Simulation summary

At the r2SCAN meta-GGA level, YNi3AlB in P6/mmm, No. 191 shows an occupation n_4d per Y atom of 2.2, a centroid of the occupied Y 4d PDOS (E_F = 0) of -2.88 eV, an occupation n_3d per Ni atom of 8.8, a centroid of the occupied Ni 3d PDOS (E_F = 0) of -2.55 eV, an occupation n_3p per Al atom of 2.4 and a centroid of the occupied Al 3p PDOS (E_F = 0) of -3.54 eV.
At the r2SCAN+rVV10 level, C11H13CuN5O4 in P-1 shows an occupation n_3d per Cu atom of 9.2, a band center ε_3d − E_VBM of occupied Cu states of -2.12 eV, an occupation n_2p per C atom of 2.5, a band center ε_2p − E_VBM of occupied C states of -5.70 eV, an occupation n_2p per O atom of 4.7 and a band center ε_2p − E_VBM of occupied O states of -4.29 eV.
According to r2SCAN meta-GGA, Ta3Nb4Au in Pmmm, No. 47 has an unscreened Drude plasma frequency ħω_p of 5.16 eV, a lowest bare plasma energy over all polarisations of 4.77 eV, a lowest volume plasmon energy E_p of 20.81 eV, a −ε_1/ε_2 at 633 nm of 0.36, a solar absorptivity of the opaque material of 33 % and a visible transmittance T_vis at a film thickness of 10 nm of 21 %.
At the r2SCAN+U level, TiNbO4 in I4_1md, No. 109 shows a modulus of the niobium nuclear quadrupole coupling e²Qq/h of 22.6 MHz and a highest-frequency Nb NQR line of 3.48 MHz.
At the r2SCAN meta-GGA level, RhIr2B2 in P2_1/m, No. 11 shows a theoretical electronic band gap of 0.00 eV.
At the r2SCAN meta-GGA level, CoCuSn4 in C2/c shows a distance between the nearest cobalt and tin atoms of 2.57 Å and a distance between the nearest copper and tin atoms of 2.61 Å.
At the r2SCAN+U+rVV10 level, Tl2VBr5 in Cmcm, No. 63 shows a CBM effective mass of 22.00 m₀.
At the r2SCAN meta-GGA level, MgZr3Pd4 in I4/mmm shows a formation energy from the elements of -0.62 eV/atom.